Calculated properties

Crystal, Symmetry, System, Functional, Result, measured
tripotassium hydrogen diselenate (K₃HSe₂O₈), No. 15, -, r2SCAN+rVV10, D_calc 3.22 g/cc; energy relative to the most stable decomposition products -7 meV/atom; E_coh 3.80 eV per atom, -
TiZn, P4/mmm, -, r²SCAN, D_calc 6.12 g/cc; energy relative to the most stable decomposition products -22 meV/atom; E_coh 3.34 eV per atom; density of states at the Fermi energy 0.50 per eV per atom, -
MoZn₄Zr₅, No. 123, -, r²SCAN, D_calc 7.29 g/cc; energy relative to the most stable decomposition products 10 meV/atom; E_coh 4.27 eV per atom; density of states at the Fermi energy 0.54 per eV per atom, -
lutetium nickel borocarbide (LuNi₂B₂C), No. 139, -, r²SCAN, D_calc 8.67 g/cc; energy relative to the most stable decomposition products -19 meV/atom; E_coh 6.16 eV per atom; density of states at the Fermi energy 0.54 per eV per atom, -
Ga₂HTi₆, No. 164, -, r²SCAN, D_calc 5.45 g/cc; energy relative to the most stable decomposition products 16 meV/atom; E_coh 4.41 eV per atom; density of states at the Fermi energy 0.54 per eV per atom, -
discandium carbide (Sc₂C), No. 164, -, r²SCAN, D_calc 3.13 g/cc; energy relative to the most stable decomposition products 26 meV/atom; E_coh 5.78 eV per atom; density of states at the Fermi energy 0.44 per eV per atom, -
Ni₈P₂Si, No. 147, -, r²SCAN, D_calc 7.94 g/cc; energy relative to the most stable decomposition products 19 meV/atom; E_coh 4.88 eV per atom; density of states at the Fermi energy 0.53 per eV per atom, -
RuTi, No. 187, spin-unpolarized, r²SCAN, D_calc 8.23 g/cc; E_coh 5.47 eV per atom; density of states at the Fermi energy 1.065 per eV per atom, -
La₂O₅Zr, No. 62, -, r²SCAN, D_calc 5.65 g/cc; energy relative to the most stable decomposition products 23 meV/atom; E_coh 7.21 eV per atom, -
Bi₃In₄Sb, No. 215, -, r2SCAN+rVV10, D_calc 6.77 g/cc; energy relative to the most stable decomposition products 3 meV/atom; E_coh 2.70 eV per atom; density of states at the Fermi energy 0.01 per eV per atom, -
Ag₂MgSr, No. 62, -, r²SCAN, D_calc 5.34 g/cc; energy relative to the most stable decomposition products 34 meV/atom; E_coh 2.53 eV per atom; density of states at the Fermi energy 0.43 per eV per atom, -
Ga₈La₃, No. 71, -, r²SCAN, D_calc 6.65 g/cc; energy relative to the most stable decomposition products -9 meV/atom; E_coh 3.86 eV per atom; density of states at the Fermi energy 0.27 per eV per atom, -
LiMg2Ga, Fm-3m, -, r²SCAN, D_calc 2.87 g/cc; energy relative to the most stable decomposition products 3 meV/atom; E_coh 2.16 eV per atom; density of states at the Fermi energy 0.22 per eV per atom, -
alpha-Ta2C, P-3m1, -, r2SCAN+rVV10, D_calc 15.09 g/cc; energy relative to the most stable decomposition products -106 meV/atom; E_coh 8.85 eV per atom; density of states at the Fermi energy 0.21 per eV per atom, density 15.1 g/cm³ (298 K); Ta2C (hexagonal): cohesive energy 8.58 eV per atom (atomization energy from thermochemical data at 298 K)
Zn2SnS4, I-4, -, r²SCAN, D_calc 4.00 g/cc; energy relative to the most stable decomposition products 45 meV/atom; E_coh 3.30 eV per atom, -
FeGaMn, No. 62, -, r²SCAN, D_calc 7.57 g/cc; energy relative to the most stable decomposition products 13 meV/atom; E_coh 3.74 eV per atom; density of states at the Fermi energy 0.40 per eV per atom, -
Rh₂Si, No. 62, -, r²SCAN, D_calc 9.86 g/cc; energy relative to the most stable decomposition products -33 meV/atom; E_coh 5.93 eV per atom; density of states at the Fermi energy 0.75 per eV per atom, "density 9.899 g/cm³ (PbCl2 type, X-ray density)"
La₂O, No. 227, -, r²SCAN, D_calc 6.31 g/cc; energy relative to the most stable decomposition products 144 meV/atom; E_coh 5.47 eV per atom; density of states at the Fermi energy 0.45 per eV per atom, -
GaGeNi₄, No. 26, -, r2SCAN+rVV10, D_calc 9.22 g/cc; energy relative to the most stable decomposition products -3 meV/atom; E_coh 4.78 eV per atom; density of states at the Fermi energy 0.36 per eV per atom, -
Cu3SiTe4, I-42m, -, r2SCAN+rVV10, D_calc 5.99 g/cc; energy relative to the most stable decomposition products -9 meV/atom; E_coh 3.52 eV per atom; density of states at the Fermi energy 0.48 per eV per atom, -
Fe₄Si₂Y, No. 58, spin-unpolarized, r²SCAN, D_calc 6.75 g/cc; E_coh 4.68 eV per atom; density of states at the Fermi energy 1.436 per eV per atom, -
CaCu₆Ge₂, No. 63, -, r²SCAN, D_calc 6.74 g/cc; energy relative to the most stable decomposition products 143 meV/atom; E_coh 3.78 eV per atom; density of states at the Fermi energy 0.28 per eV per atom, -
C₄HfTa₃, No. 221, -, r²SCAN, D_calc 14.02 g/cc; energy relative to the most stable decomposition products 11 meV/atom; E_coh 8.39 eV per atom; density of states at the Fermi energy 0.27 per eV per atom, -
NbO₆Ti₂, No. 136, -, r²SCAN, D_calc 4.81 g/cc; energy relative to the most stable decomposition products 11 meV/atom; E_coh 6.79 eV per atom; density of states at the Fermi energy 0.33 per eV per atom, -